We ran HSEsol on an Y_Al-Zn_Al pair in alpha-Al2O3 (energetically preferred configuration in each charge state) (remark: not checked against measurements) and found that its relaxation volume in charge state -1 with the Fermi level at the valence band maximum is 18.5 Å^3, its relaxation volume in charge state -1 with the Fermi level at the conduction band minimum is 10.6 Å^3, its change in formation energy per unit tensile biaxial strain in the (001) plane for charge state -1 with the Fermi level at the valence band maximum is -639 meV/%, its strain sensitivity of the defect formation energy under [100] uniaxial tensile stress, signed minimum over orientations (q = -1, Fermi level at VBM) is -244 meV/% and its upper limit over orientations of the formation energy vs. tensile strain slope, uniaxial stress along [100], charge -1, Fermi energy at the valence band edge is -204 meV/%.

When a C atom (bonded to 3 H and C) of intact adsorbed EtOH on bare zinc-blende ZnS(110) (adsorbed at a surface density of 0.82 × 10¹⁴ per cm²) is calculated with r2SCAN+rVV10, the bond length d(C-H) is 1.09 Å, the internuclear distance of the carbon-carbon bond is 1.51 Å and the z coordinate relative to the highest non-hydrogen atom of the slab without adsorbate is 3.3 Å.

When Rh at the (10-12)[1-210] symmetric tilt grain boundary in hcp Ru (substituting for Ru 1.9 Å from the boundary plane, one solute atom per 0.69 nm²) is calculated with r²SCAN (remark: this method missed its lab check), the ΔE_seg (bulk Ru substitutional reference, negative = exothermic segregation) is 0.00 eV.

We ran HSE on an Al_Si-Si_N pair in β-N4Si3 (q = +1, S = 1/2, 3-fold coordinated N site with a mean Si–N distance of 1.73 Å, approximate C1 symmetry) (remark: this charge is never the stable one) and found that its total aluminum spin population is 0.10 electrons, its total nitrogen spin population is 0.32 electrons and its total silicon spin population is 0.58 electrons.

We ran r2SCAN on r2SCAN+rVV10 geometries on a Ru atom (bonded to 7 C, and to 3 Mo of the surface) of intact adsorbed (2,4-dimethylpentadienyl)(ethylcyclopentadienyl)ruthenium on clean Mo(110) (adsorbed at a surface density of 0.89 × 10¹⁴ per cm²) (remark: partly dissociated, with a bond stretched by over 18%) and found that its ground-state Bader charge of Ru is 0.03 e, its q_Bader(Ru) with the core hole (hole charge included) is -0.20 e and its gain in QTAIM electron population of the adsorbate due to the core hole (exaggerates the charge transfer) is 1.02.

When the tetragonal polymorph of ZrO2 (P42/nmc) with tin replacing 6.25% of the host cations (lattice-matched to the polar phase's (001) plane under -2% biaxial strain, own minimum-energy orientation, cation disorder from a single Zr30Sn2O64 SQS) is calculated with DFT-LDA (remark: not checked against measurements), the average ion-clamped dielectric constant ε_∞ is 5.56.

We ran HSE06 ΔSCF on r2SCAN+rVV10 geometries on a surface Hf atom (bonded to 5 O, and to Cl of the adsorbate; 0.9 Å below the adsorbate-free surface's top heavy atom; Hf-O 1.93 to 2.18 Å, Hf-adsorbate Cl 2.79 Å) beside reacted Si2Cl6 (split into Cl4Si2 (on O) and 2 × Cl (on Hf)) on pristine (001) facet of m-HfO2 (adsorbed at a surface density of 0.95 × 10¹⁴ per cm²) (remark: its lab check passed, but had no case like this; the surface is metastable, as it has a lower form; other products may be lower; less sure for a transition metal in a compound) and found that its Hf 4f7/2 binding energy shift relative to the substrate peak is 0.19 eV.

We ran ωB97M-V/C-PCM//B3LYP-D4 on the aqueous cleavage of the Si-N bond of Si(SiH3)3-NHSiH3 (a cluster model of silicon-rich nitride) by HF with H3O⁺ (reactants plus 3 explicit H2O, preformed etchant complex conc. 1 M, associative mechanism) (remark: this method missed its lab check; the change with temperature is unreliable; ωB97M-V's Si-N barriers are far below those from measured etch rates) and found that its log10 k (Eyring, per bond, k in s⁻¹, 80 °C, 1 M preassociated etchant) is 9.8.

We ran PBEsol ΔSCF on r2SCAN+rVV10 geometries on a Mo atom (in C4H13MoN2O; bonded to 2 N and O, and to O of the surface) of the adsorbed product of the step O-Mo(NMe2)3* + H2O → O-Mo(NMe2)2(OH)* + HNMe2 (earlier: Mo(NMe2)4 binds at O-H and loses NMe2 as HNMe2) on hydroxylated α-cristobalite SiO2(101) (single silanols, 4.9 OH/nm²) (adsorbed at a surface density of 0.61 × 10¹⁴ per cm²) (remark: not checked against measurements; not fully relaxed in its magnetic state; the product may have lower forms; less sure for a transition metal in a compound) and found that its core-level Mo 3d5/2 binding-energy shift (relative to Mo bonded to 4 N in gaseous Mo(NMe2)4) is 1.50 eV.

We ran r2SCAN with semicore states on an O atom (bonded to 2 Ga at 1.77 to 1.78 Å) in amorphous Ga-Zn oxide (Ga:Zn = 1:1) (defect-free, quenched sample 8) (remark: such values missed their lab check; a learned potential made the glass) and found that its ¹⁷O quadrupole coupling constant (C_Q) is -6.30 MHz.

We ran r²SCAN on an In atom (bonded to 5 O; 2.54 Å from the defect) at an O vacancy holding two H (charge +2; as one H on metal and a hydroxyl; the missing O was bonded to 1 In and 3 Zn; nearest metals Zn at 1.9 Å, Zn at 2.0 Å, In at 2.2 Å, Zn at 2.2 Å and Zn at 2.8 Å) in a-In-Zn-O (cation ratio In:Zn = 1:2) (remark: such values missed their lab check, which had only other elements; a learned potential made the glass) and found that its ¹¹⁵In C_Q is 207 MHz and its asymmetry parameter of the nuclear quadrupole interaction is 0.57.

When a lone Mo ad-atom directly on InAs(110), with no layer in between is calculated with HSE06//r2SCAN+rVV10 (remark: the same calculation in r2SCAN+rVV10 missed its lab check on barriers; the adatom is metastable, as it's lower once it enters or rearranges the surface; it may sink or react before it hops; it lies within the top layers, so is no ordinary adatom; functionals disagree on its spin), the lowest hopping diffusion barrier is 0.601 eV.

We ran LAK on r2SCAN geometries on an O atom (bonded to 1 Ga and 2 Zn; 3.19 Å from the defect) at interstitial H (charge +1; as a hydroxyl; nearest metals Ga at 2.3 Å, Ga at 2.4 Å, Ga at 2.7 Å, Ga at 2.9 Å and Ga at 3.0 Å) in amorphous Ga-Zn oxide (Ga:Zn = 5:1) (remark: such values missed their lab check; a learned potential made the glass) and found that its ¹⁷O quadrupole coupling constant (C_Q) is 4.59 MHz.

When the recoil ejection of Br from the surface of a-InGaZnO4 dosed with 0.9 HBr per nm², starting from the bare surface (T = 0 K, cell area A = 1.16 nm², outward recoil ⊥ surface, outermost Br bound to 2 substrate Zn atoms) is calculated with r2SCAN molecular dynamics (remark: not checked against measurements; the fragment may still share charge with the slab where its flight was stopped; not converged with the k-mesh; a learned potential made the glass; from the kinematics of one elastic head-on hit from behind, so not a sputtering threshold), the minimum incident He ion energy to reach the recoil threshold is 23.8 eV, the minimum incident Ne ion energy to reach the recoil threshold is 6.73 eV, the minimum incident Ar ion energy to reach the recoil threshold is 4.87 eV, the minimum incident Kr ion energy to reach the recoil threshold is 4.33 eV, the minimum incident Xe ion energy to reach the recoil threshold is 4.61 eV and the threshold incident electron energy E_th for knock-on ejection is 139 keV.

We ran RPBE//r2SCAN+rVV10 on the reaction WCl5 → WCl4* + Cl* (dissociative adsorption) on clean Cu(110) (1.08 nm² slab cell) (remark: r2SCAN+rVV10 missed its lab check on barriers) and found that its ΔE‡ (from the adsorbed state) is 0.19 eV, its transition-state energy relative to the separated reactants is -1.10 eV and its reverse reaction barrier is 0.02 eV.

We ran r²SCAN on a Ga atom (with a share of the trapped electrons; neighbours O at 1.85, 1.85 and 1.95 Å; nearest metal In at 2.71 Å; 2.54 Å from the defect) at an O vacancy holding one H (charge -1; as H on metal; the missing O was bonded to 1 In and 2 Ga; nearest metals Ga at 1.9 Å, In at 2.0 Å, Ga at 2.5 Å, Zn at 2.7 Å and In at 3.1 Å) in amorphous InGaZnO_x (In/Ga/Zn molar ratio 1/2/1) (remark: such values missed their lab check; a learned potential made the glass; metals trap two of the electrons, and in HSE06 such forms are almost never as stable as charge +1; includes a lasting rearrangement of the glass; the sign means little, as η is near 1) and found that its ⁷¹Ga NMR quadrupolar coupling parameter C_Q is 11.7 MHz and its asymmetry parameter of the nuclear quadrupole interaction is 0.91.